First-principles data

| crystal | method | remark | result |
|---|---|---|---|
| one Cu adatom on Cu(100) with substitutional Ta at x = 0.25 in the first atomic layer | DFT (PBEsol) | not checked against measurements; the adatom is partly embedded, or the surface buckles under it; the added element's arrangement is assumed | hopping diffusion barrier in the easiest direction 0.677 eV; barrier for exchange with a surface atom 0.237 eV |
| a single Ni adatom on Ru(0001) | RPBE | the same calculation in r2SCAN+rVV10 missed its lab check on barriers | hopping diffusion barrier in the easiest direction 0.233 eV |